Computed values

Calculations on CrS2 (P-3m1) (+0.8% biaxial strain in the (0001) plane) with rev-vdW-DF2 yield a cell length a of 3.336 Å, a unit cell dimension c of 5.260 Å, a density ρ of 3.803 g/cc, an average nearest-neighbour interatomic distance of 2.344 Å, a distance from sulfur to the closest atom in its first coordination shell of 2.344 Å and a d_max from S to its first coordination shell of 2.344 Å.
With DFT-PBEsol, we obtain for GaScYN₃ (Cm, no. 8) (under biaxial strain of +4.5% in the (001) plane) a cell length a of 14.82 Å, a lattice parameter b of 3.370 Å, a unit cell dimension c of 6.275 Å, a density ρ of 5.420 g/cc, an average nearest-neighbour interatomic distance of 2.168 Å and a distance from nitrogen to the closest atom in its first coordination shell of 1.959 Å.
With DFT-PBE, we obtain for ordered Ge₀.₅Si₀.₅O₂ (Cmmm, no. 65) (under biaxial strain of +0.5% in the (100) plane) a cell length a of 6.116 Å, a lattice parameter b of 6.233 Å, a unit cell dimension c of 2.815 Å, a density ρ of 5.099 g/cc, an average nearest-neighbour interatomic distance of 1.827 Å and a distance from oxygen to the closest atom in its first coordination shell of 1.817 Å.
Calculations on Pb3SnTe4 (Cmmm) with DFT-PBEsol yield a cell length a of 9.064 Å, a lattice parameter b of 12.81 Å, a unit cell dimension c of 4.527 Å, a density ρ of 7.900 g/cc and an average nearest-neighbour interatomic distance of 3.185 Å.